{"compound": "WRuCoCu", "space_group": "Pmmm", "method": "PET-OMat-S (machine-learned potential)", "lowest optical phonon frequency at Γ (imaginary shown as negative) [cm-1]": 93.82}
{"compound": "TaNb2HfC4", "space_group": "P3m1", "method": "PBEsol", "lowest optical phonon frequency at Γ (imaginary shown as negative) [cm-1]": 82.12}
{"compound": "TlAlPAs", "space_group": "P3m1", "method": "M06-2X", "calculated bandgap [eV]": 2.62}
{"compound": "PdPtGe", "space_group": "P63mc", "method": "MS1", "D(E) averaged from about 0.2 eV below to about 0.2 eV above EF [states/eV per atom]": 0.337}
{"compound": "ordered ZnS0.5Se0.5", "space_group": "P-4m2", "system": "at 4.5 GPa", "method": "SCAN", "V/N [Å3/atom]": 19.8}
{"compound": "YNbO4", "space_group": "I41/amd", "method": "PBEsol", "directionally averaged long-wavelength refractive index": 2.022, "linear birefringence (e-ray index minus o-ray index)": 0.162}
{"compound": "Zr2TiNiSi4", "space_group": "Pm", "method": "HSE06", "calculated bandgap [eV]": 0.00}
{"compound": "Cs2SeN2", "space_group": "R-3m", "method": "MS-PBEl", "hole effective mass mh* harmonically averaged over directions [m_e]": 2.188}
{"compound": "ordered Sr2SeBr0.5Cl1.5", "space_group": "Cm", "method": "PET-OMAD-S+D3(BJ) (machine-learned potential)", "remark": "doubtful: it relaxed to a cell whose proportions differ from the given one's by over 8%", "V/N [Å3/atom]": 28.2}
{"compound": "WVS2Se2", "space_group": "P-6m2", "method": "MS-PBEl", "largest single-site spin moment (m_max) [μ_B]": 1.042}
{"compound": "RbKCdTe2", "space_group": "I-4m2", "method": "PET-MAD-S 1.6+D3(BJ) (machine-learned potential)", "isotropic shear modulus μ (Hill approximation) [GPa]": 4.24, "Hill-averaged Young's modulus [GPa]": 11.76, "elastic stiffness c11 [GPa]": 32.01, "elastic stiffness c12 [GPa]": 15.73, "elastic stiffness c13 [GPa]": 8.54, "elastic stiffness c33 [GPa]": 28.94}
{"compound": "ZrVNi2Ge4", "space_group": "P4mm", "method": "HSE06", "magnetization M [Bohr magnetons per atom]": 0.33}
{"compound": "ordered Cd0.2Mg0.6Zn0.2S0.4Te0.6", "space_group": "Cm", "method": "PBEsol", "remark": "doubtful", "total (electronic + ionic) dielectric constant": 9.3}
{"compound": "CuPt4", "space_group": "Fmmm", "method": "HSE06", "D(E) averaged from about 0.4 eV below to about 0.4 eV above EF [states/eV per atom]": 0.941}
{"compound": "Sc2Ag3", "space_group": "I4/mmm", "method": "HSE06", "V/N [Å3/atom]": 19.4}
{"compound": "VMnAs", "space_group": "P4/nmm", "method": "PBEsol", "E_form [eV/atom]": -0.30}
{"compound": "Li4BaBi2", "space_group": "R-3m", "method": "PBEsol", "elastic stiffness c13 [GPa]": 9.22, "elastic stiffness c33 [GPa]": 60.50, "elastic stiffness c44 [GPa]": 15.66, "ν_VRH": 0.195, "longitudinal sound velocity vl (polycrystalline) [km s⁻¹]": 3.215, "shear sound speed (polycrystalline) [km s⁻¹]": 1.980}
{"compound": "LiCuHfBr6", "space_group": "R3", "method": "SevenNet-0 (machine-learned potential)", "incompressibility [GPa]": 7}
{"compound": "In2AlP2As", "space_group": "I-4m2", "system": "at 3 GPa", "method": "r²SCAN", "lowest optical phonon frequency at Γ (imaginary shown as negative) [cm-1]": 55.42, "mean phonon thermal conductivity κph at a temperature of 300 K [W/mK]": 22.41, "lattice thermal conductivity κ⊥ (normal to c) at 300 K [W/mK]": 26.02, "average κL at 300 K (isotopically pure) [W/mK]": 22.45}
{"compound": "Ga3NPBi", "space_group": "P1", "method": "optB88-vdW", "D(E) averaged from about 0.4 eV below to about 0.4 eV above EF [states/eV per atom]": 0.221}
{"compound": "La3Zn2Si", "space_group": "Cmmm", "system": "fixed La3Zn2Ga cell", "method": "r²SCAN", "intrinsic resistivity at 300 K [micro-ohm cm]": 155.9}
{"compound": "LaRhP", "space_group": "I41md", "system": "-1.6% uniaxial strain along [110]", "method": "r²SCAN", "D(E) averaged from about 0.2 eV below to about 0.2 eV above EF [states/eV per atom]": 0.508, "E_strain [meV/atom]": 1.836, "σ_uniaxial (tensile > 0) [GPa]": -1.878}
{"compound": "Zn4S3Se", "space_group": "Pmm2", "method": "r²SCAN", "V/N [Å3/atom]": 20.3}
{"compound": "TlScCl2F4", "space_group": "C2/m", "method": "r²SCAN", "density [g/cc]": 4.579, "avg. NN distance rNN [angstrom]": 2.136, "b lattice parameter [angstrom]": 6.448, "angle between the a and c axes of the conventional cell [°]": 119.4, "Sc-site bond length averaged over the 4 nearest neighbours [angstrom]": 1.988}